DFT results

tetragonal (P42/nmc) Hf0.5Zr0.5O2 with Ge on 6.25% of the cation sites and Ce on 6.25% of the cation sites, stress-free, one quasi-random Hf14Zr14Ge2Ce2O64 cell | r²SCAN+rVV10 | V per cation: 33.36 Å^3
(111)-oriented silicon with hydrogen surface termination outside the reaction site, band of the antisymmetric deformation of BH3 bonded to Si (the lower in wavenumber of 2 such; one mode per cell) at the reacting site after the step B2H6(g) → BH3* + BH3(g) (at two neighbouring top atoms (bare Si and bare Si)), 1.2 nm² supercell | r²SCAN+rVV10 (remark: the product may have lower forms) | harmonic frequency: 1053 cm-1 | ν̃_harm with H replaced by ²H: 768 cm-1
clean (100) surface of TiN, surface Ti atom (bonded to H and 5 N; 0.1 Å above the adsorbate-free surface's top heavy atom) beside reacted HI (split into I (on Ti) and H (on Ti)), coverage = 0.86/nm2 | PBEsol ΔSCF on r²SCAN+rVV10 geometries (remark: its lab check passed, but had no case like this; other products may be lower) | ΔBE(Ti 2p3/2) vs. the substrate peak: 0.12 eV
non-crystalline In-Zn oxide of metal composition In:Zn = 1:1, O atom (bonded to 1 In and 3 Zn; 3.23 Å from the defect) at an O vacancy with one H 4.6 Å away (charge -1; as H on metal; the missing O was bonded to 3 In and 1 Zn; the metals nearest to the vacant site are In at 1.7 Å, In at 2.3 Å, In at 2.5 Å, In at 2.5 Å and Zn at 3.5 Å) | LAK on r²SCAN geometries (remark: such values missed their lab check; a learned potential made the glass; it may ionize in a larger cell; metals trap two of the electrons, and in HSE06 such forms are almost never as stable as charge +1) | ¹⁷O quadrupole coupling constant (C_Q): 2.97 MHz
H_i in the interfacial region of Al2O3 on Ge(001), 2.2 Å into the amorphous Al2O3 from interface 2, the lower (001) face of Ge against Al2O3, bonded to 1 O at charge +1, bonded to 1 O at charge -1 | DFT-HSE06 (remark: one site in one model; the H stays a proton, with its electrons on the stack's own atoms) | total spin moment in charge state -1: 0.00 μB | nearest-neighbor distance of the H atom, to O, charge state -1: 0.983 Å | q_IAO(H), charge state -1: 0.38 e
reaction (Cp)* → CHCHCHCHCH* on Al-terminated Ni2Al3(10-11) | optB88-vdW//rev-vdW-DF2 (remark: not checked against measurements) | reaction energy with each species adsorbed separately: 0.13 eV
alpha-arsenic triselenide, W_As, site 4e (3 × Se, mean bond length 2.43 Å) | r²SCAN+rVV10 with HSE06 band edges (remark: a lower state may be missing; such peaks were too low in GaN) | emission peak energy for radiative electron capture in charge state +2: 0.97 eV
2×2 Al-adatom reconstruction of clean AlN(0001), reaction Si2H6(g) → SiH3* + SiH3* (dissociative adsorption; SiH3 goes to the Al adatom and SiH3 to the Al rest atom) at an adatom and the nearest rest atom (bare Al and bare Al), 1.00 nm² surface cell | RPBE//r²SCAN+rVV10 (remark: r2SCAN+rVV10 missed its lab check on barriers; one fragment hasn't reached its own site; the saddle may be that of another motion) | E_a (from the adsorbed state): 0.04 eV | E(TS) − E(separated reactants): -0.03 eV